{"formula": "HfO4Zr", "sg": "Pc", "case": "Al–W defect pair (AlHf–WHf), polar orthorhombic phase, Hf and Zr in alternate (001) planes, charge -2, spin 3/2, about C1 symmetry, nucleus: O with 2 Zr at 2.01 to 2.14 Å and 1 W at 2.07 Å, 2.07 Å from the atom with the most spin", "xc": "HSE06", "remark": "the sign means little, as η is near 1", "¹⁷O quadrupolar coupling constant CQ [MHz]": -2.09, "quadrupole asymmetry parameter": 0.93}
{"formula": "clean (01-12)-oriented α-Fe2O3 slab", "case": "reaction Fe* + SiF4(g) → [1 Si in Fe's place, with 1 F adsorbed]* + FeF3(g) at a top Fe atom (originally bonded to 5 O), 1.35 nm² surface cell", "xc": "ωB97M-V//r²SCAN+rVV10", "remark": "not checked against measurements; a state may be metastable", "reaction energy for the conversion step [eV]": 1.96}
{"formula": "Ir", "sg": "Fm-3m", "case": "cleavage through a sheet of Sn on Ir sites in the (111) plane, 3.91 Sn per nm² or 1 per 4 primitive cells of the plane, neutral cell, cut between atomic planes 2.22 Å apart", "xc": "PBEsol on rescaled r²SCAN geometries", "remark": "not checked against measurements", "relaxed W_sep (total for the two surfaces) [J m⁻²]": 4.18}
{"formula": "AlH(CH3)2 on Al/Ni-terminated NiAl(110) + 1.2 iPr-dad/nm² precoverage", "case": "1.64 nm² cell, iPr-dad: 1,4-diisopropyl-1,4-diazabutadiene", "xc": "rev-vdW-DF2", "remark": "this method missed its lab check on clean surfaces; the clean surface's cell may differ in width", "coverage-induced change in adsorption energy from the clean surface (positive if weaker) [eV]": -0.05}
{"formula": "monoclinic Ga2O3", "case": "Ca–Li defect pair (Ca(Ga)–Li(i)), charge +1, spin 1/2, on the Ga site with 6 O at a mean 2.00 Å, about C1 symmetry, nucleus: O with 3 Ga at 1.84 to 1.97 Å, 2.78 Å from the atom with the most spin", "xc": "HSE06", "p-projected spin magnetization within the atom's PAW sphere [electrons]": 0.059}
{"formula": "amorphous gallium zinc oxide with an atomic Ga:Zn ratio of 5:1", "case": "O atom (bonded to 3 Ga; 2.35 Å from the defect) at interstitial H (charge -1; as H on metal; nearest metals Zn at 1.7 Å, Ga at 1.7 Å, Ga at 2.6 Å, Ga at 2.6 Å and Ga at 3.3 Å)", "xc": "r2SCAN", "remark": "such values missed their lab check; a learned potential made the glass; usually not the lowest form at this charge", "electric quadrupole coupling constant C_Q of the O-17 nucleus [MHz]": 5.38, "η (EFG)": 0.32}
{"formula": "amorphous In-Ga-Zn-O (In:Ga:Zn = 4:1:1)", "case": "In atom (bonded to 5 O; 3.46 Å from the defect) at an O vacancy (charge 0; the missing O was bonded to 4 In; nearest metals In at 1.8 Å, In at 2.1 Å, In at 2.2 Å, In at 2.8 Å and In at 3.5 Å)", "xc": "HSE06 on r²SCAN geometries", "remark": "such values missed their lab check, which had only other elements; a learned potential made the glass; includes a lasting rearrangement of the glass", "quadrupole coupling constant C_Q of ¹¹⁵In [MHz]": 328}
{"formula": "diffusive transport of tin along the Cu(111)/TiN(111) coincidence interface (TiN terminated by N)", "case": "4:3 surface unit cells, twist angle 30°, in-plane strain in TiN of -2.4% and -2.4%", "xc": "RPBE", "remark": "the same calculation in r2SCAN missed its lab check; an idealized interface", "migration energy of the substitutional tin–copper vacancy complex along [-101] [eV]": 0.76, "migration energy of the substitutional tin–copper vacancy complex along [1-21] [eV]": 0.76}
{"formula": "heavily tin-doped InAs (F-43m, 1.1×10²¹ dopant atoms/cm³ on 6.25% of the arsenic sites)", "case": "periodic doping, neutral charge state, lattice vectors held at pristine r2SCAN+rVV10 values, SOC off", "xc": "TASK on r²SCAN geometries", "remark": "not checked against measurements", "mean position of the Sn p level within the valence band, referenced to Ev [eV]": -0.69, "bottom of the Sn p level in the valence band (above the valence band edge) [eV]": -0.84, "top of the Sn p-like level in the VB relative to the VBM [eV]": -0.58, "Sn p level filling (valence band) [%]": 100, "share on Sn of the Sn p level in the valence band [%]": 28}
{"formula": "SiF3I(ads) → SiF3(ads) + I(ads) on clean Si-terminated ZrSi2(021), axes c < a < b", "xc": "harmonic transition-state theory on RPBE//rev-vdW-DF2", "remark": "the saddle is mainly another motion than the bond's breaking; the reactant is unbound in this method, so this means little", "log10 of the forward rate constant in s⁻¹ at 200 °C": 9.5, "log10 of the forward rate constant in s⁻¹ at 300 °C": 10.0, "log10 of the forward rate constant in s⁻¹ at 400 °C": 10.3}
{"formula": "perovskite SrZrO3 with 1 Y for Zr and 1 Ta for Zr in 8 formula units", "case": "lowest arrangement found, stress-free, space group P-1, pseudocubic axes a ≤ b ≤ c, single domain at 0 K and fixed strain", "xc": "PBEsol", "remark": "the same calculation in r2SCAN+rVV10 missed its lab check", "⟨εs⟩": 43.4, "εs along a": 50.4, "static κ along the b axis": 45.5, "static permittivity εc": 34.4}
{"formula": "gaseous PtF4I2", "xc": "PBE0-D3(BJ)//ωB97X-D3(BJ)", "remark": "the singlet is spin-contaminated, so the true gap may be twice this; strong spin-orbit coupling is left out", "relative energy of the singlet (triplet taken as zero) [kJ/mol]": 5.8}
{"formula": "amorphous In-Ga-Zn-O (In:Ga:Zn = 1:2:1)", "case": "O atom (bonded to 2 Ga and 2 Zn; 2.50 Å from the defect) at an O vacancy (charge 0; the missing O was bonded to 2 Ga and 1 Zn; nearest metals Zn at 1.6 Å, Ga at 1.7 Å, Ga at 2.3 Å, Ga at 2.8 Å and Zn at 3.7 Å)", "xc": "HSE06 on r²SCAN geometries", "remark": "such values missed their lab check; a learned potential made the glass", "electric quadrupole coupling constant C_Q of the O-17 nucleus [MHz]": -4.53}
{"formula": "Si", "sg": "Fd-3m", "case": "ordered alloy with nitrogen at a site fraction x = 1/16 on the silicon sublattice, cell formula Si15N, SG R3m, charge 0, tensile axis [111], other σij = 0", "xc": "r2SCAN", "remark": "run without spin, though a magnetic state lies lower at the highest stress; the cell distorts with no load, and only one orientation of that was followed", "separation of the neighboring silicon atoms pulled apart most under tensile loading to 0% strain [Å]": 2.342, "separation of the neighboring silicon atoms pulled apart most under tensile loading to 1% strain [Å]": 2.357, "separation of the neighboring silicon atoms pulled apart most under tensile loading to 2.5% strain [Å]": 2.381, "separation of the neighboring silicon atoms pulled apart most under tensile loading to 5% strain [Å]": 2.425, "separation of the neighboring silicon atoms pulled apart most under tensile loading to 7.5% strain [Å]": 2.474, "separation of the neighboring silicon atoms pulled apart most under tensile loading to 10% strain [Å]": 2.531}
{"formula": "TiN(001)–amorphous Al2O3–TiN(001) junction with O added at an areal density of 5.2 nm⁻²", "case": "N atom (bonded to 6 Ti at 2.10 to 2.17 Å; 3.0 Å from the defect's centre; 2.1 Å into the electrode from the electrode's outer plane) at O on N's site (4.3 Å into the electrode from the electrode's outer plane) in a stack", "xc": "PBEsol ΔSCF on r²SCAN geometries", "remark": "atoms' shifts narrowly missed their lab check; one small model of the interface; the stack has a lower, rebuilt form", "N 1s core-electron binding energy (CEBE) from the Fermi level, with one-line calibration to experiment [eV]": 397.40, "N 1s CLS vs. the average BE in the defect-free electrode interior [eV]": -0.10, "N 1s ΔBE (initial-state part, ref. mean BE inside the electrode without the defect) [eV]": -0.08, "ΔEB(N 1s), final-state component, with zero at the mean line inside the electrode of the defect-free stack [eV]": -0.02}
{"formula": "SiTi", "sg": "Pnma", "case": "isolated 2.93 nm thick (100) slab, atomic layers: 36, termination: Ti on Si (both faces), unrelaxed first interlayer spacing: 0.86 Å, temperature: 300 K, current direction: [001]", "xc": "RPBE on rescaled r²SCAN geometries", "remark": "not checked against measurements", "Sharvin conductance per unit width [G₀/nm]": 7.38, "area-normalized ballistic conductance [×10¹⁵ S/m²]": 0.193, "ratio of ballistic conductance per cross-sectional area to that of the bulk": 0.823, "conductivity ratio σ/σ_bulk assuming equal, constant relaxation times": 0.511}
{"formula": "TaSi2 film grown by thermal ALD from sequential Ta(CH3O)5 and SiH2Cl2 exposures, in that order, on Si-terminated TaSi2(10-12)", "case": "doses: 10 Pa for 2 s then 100 Pa for 10 s, with 5 s purges", "xc": "a mean-field microkinetic model on optB88-vdW//rev-vdW-DF2 (worse than guessing on published processes)", "remark": "this model missed its lab check; growth from the precursor alone may be false; the model has no sink for the precursor's carbon, so any that stays limits growth; some by-products' volatility is assumed; saturation is unsure, as dense layers rebuild the surface; no growth of TaSi2, with solid SiO2 favoured; that may be false, as this functional puts deposition too far uphill", "net Si atom uptake per ALD cycle at 400 °C [atoms/nm²]": -0.0097}
{"formula": "cubic diamond (C)", "case": "substitutional In (InC), charge 0, spin 1/2, about C3v symmetry, nucleus: C with 4 C at 1.52 to 1.54 Å, 3.66 Å from the atom with the most spin, mean of 3 alike", "xc": "r²SCAN on HSE06 geometries", "remark": "in a test radical the isotropic part was over 25% off the all-electron value", "isotropic ¹³C hyperfine coupling constant [MHz]": 7.22, "b(¹³C) (where A∥ = a + 2b) [MHz]": 1.76}
{"formula": "V_Ga near the HfO2/GaAs(110) interface", "case": "5.0 Å into the GaAs from interface 2, lower (110) GaAs surface against HfO2, 4 As nearest neighbours", "xc": "TASK", "remark": "one site in one model; shallow levels aren't counted; the defect moves or rebonds away from this site; a broken-symmetry spin state", "stable defect charge at EF − EV = 0, with EV that of GaAs [e]": 1, "equilibrium charge state with EF at the conduction band edge of GaAs [e]": -3}
{"formula": "CF2 adsorbed on bare 4H-SiC(11-20)", "case": "molecular adsorption, coverage 0.93 nm⁻²", "xc": "r²SCAN+rVV10", "remark": "at best metastable, as a reacted form is lower in r2SCAN+rVV10", "deformation energy of the surface [eV]": 1.11, "E(adsorbate in adsorbed geometry) − E(relaxed free adsorbate) [eV]": 0.21, "interaction energy of adsorbate and substrate frozen in their adsorbed geometries [eV]": -4.45, "adsorption energy contribution from nonlocal vdW correlation [eV]": -0.21, "ΔZPVE upon adsorption [eV]": 0.10, "maximum adsorbate vibrational wavenumber (harmonic approximation) [cm⁻¹]": 1060}
{"formula": "amorphous In-Zn oxide (In:Zn = 2:1)", "case": "In atom (bonded to 6 O; 3.86 Å from the defect) at interstitial H (charge -1; as H on metal; nearest metals In at 1.8 Å, In at 1.8 Å, In at 3.2 Å, In at 3.5 Å and In at 3.6 Å)", "xc": "LAK on r²SCAN geometries", "remark": "such values missed their lab check, which had only other elements; a learned potential made the glass; usually not the lowest form at this charge; includes a lasting rearrangement of the glass", "quadrupole coupling constant C_Q of ¹¹⁵In [MHz]": -123}
{"formula": "the reaction AlH(CH3)2* → AlH(CH3)* + CH3* on Al/Ir-terminated IrAl(110) precovered with 7.8 Cl per nm²", "case": "1.02 nm² cell", "xc": "rev-vdW-DF2", "remark": "the saddle has no imaginary mode on a rigid slab; the surface itself rearranges; the layer rearranges into a higher form than its reference, and a lower one may exist; the barrier may be too low, as DFT didn't follow the whole path", "Al-C bond length in the transition state (breaking bond) [Å]": 2.98, "net charge on the adsorbate at the saddle point (Bader partitioning) [e]": 0.62, "ZPE(TS) − ZPE(reactant state) [eV]": 0.00}
{"formula": "Mg/Os(0001) (single adatom)", "xc": "RPBE", "remark": "the same calculation in r2SCAN+rVV10 missed its lab check on metal adatoms", "energy of adsorption from the free atom (negative for stable adsorption) [eV]": -2.120}
{"formula": "bixbyite In2O3", "case": "C–Ga defect pair (CO–GaIn), ground-state configuration in each charge state", "xc": "HSE06", "remark": "not checked against measurements", "min eig(Pij), elastic dipole tensor, q = +2, EF − E_VBM = 0 (positive for expansion) [eV]": 5.4, "middle of the three eigenvalues of the elastic dipole P, charge state q = +2, Fermi level pinned at the VBM, P > 0 for expansion [eV]": 11.9, "largest eigenvalue of the defect force-dipole tensor at charge +2, with the Fermi level at the valence band edge (positive when the defect expands the lattice) [eV]": 21.9}